Simulation summary

compound	system	method	remark	¹⁷O quadrupolar coupling constant C_Q [MHz]
amorphous InGaZnO4 of low density (4.75 g/cm³)	O atom (bonded to 1 In and 2 Zn; 3.30 Å from the defect) at interstitial H (charge -1; as H on metal; nearest metals In at 1.9 Å, Zn at 1.9 Å, In at 2.3 Å, Ga at 3.1 Å and In at 3.3 Å)	LAK on r2SCAN geometries	such values missed their lab check; a learned potential made the glass; usually not the lowest form at this charge; includes a lasting rearrangement of the glass	4.21